DFT results

Q: What does LDA give for B$_4$TeSe$_3$S$_4$ [P1] (remark: doubtful: the cell and its end members may not have kept one structure)?
A: The energy of mixing from BSeS and BTeS in the P-1 structure is 6.505 meV/atom.